Calculated properties

reaction Al(N(CH3)2)(CH3)* → Al(N(CH3)2)* + CH3* on Mo(111) by harmonic transition-state theory on rev-vdW-DF2 (remark: this method missed its lab check on barriers) → 200 °C forward rate constant, log10(k/s⁻¹) 9.7, 300 °C forward rate constant, log10(k/s⁻¹) 10.4, 400 °C forward rate constant, log10(k/s⁻¹) 11.0, log10 of the reverse reaction rate per site in s⁻¹ at unit coverages and 300 °C 9.5
a-In-Ga-O (cation ratio In:Ga = 1:2), Ga atom (bonded to 4 O; 3.27 Å from the defect) at interstitial H (charge -1; as H on metal; nearest metals Ga at 1.5 Å, Ga at 2.1 Å, In at 2.8 Å, Ga at 2.8 Å and In at 2.9 Å) by LAK on r2SCAN geometries (remark: such values missed their lab check; a learned potential made the glass; usually not the lowest form at this charge) → gallium-71 quadrupolar coupling C_Q 13.7 MHz